DFT results

Within r²SCAN, Pd9PtAu2 (space group No. 123) is found to have an average on-site plus induced spin moment μ_s per Pt of 0.47 μB.

Within r2SCAN+U, EuMnOS (space group No. 186) is found to have an average on-site plus induced spin moment μ_s per Eu of 6.97 μB and an average on-site plus induced spin moment μ_s per Mn of 4.89 μB.

Within r²SCAN, Y2CoIrAl (space group No. 44) is found to have an average on-site plus induced spin moment μ_s per Co of 0.98 μB.

Within r2SCAN+U, FePO4 (space group No. 2) is found to have an average on-site plus induced spin moment μ_s per Fe of 5 μB.

Within r²SCAN, Sr2CoSbO6 (space group No. 139) is found to have an average on-site plus induced spin moment μ_s per Co of 3.88 μB.

Li2FePd3O8 (space group R-3m) was studied in r²SCAN, where its average on-site plus induced spin moment μ_s per Fe equals 3.99 μB.

Within r2SCAN+U, Ba8EuB6N12 (space group No. 221) is found to have an average on-site plus induced spin moment μ_s per Eu of 6.98 μB.

Within r2SCAN+U, FrGdW2O8 (space group No. 15) is found to have an average on-site plus induced spin moment μ_s per Gd of 7 μB.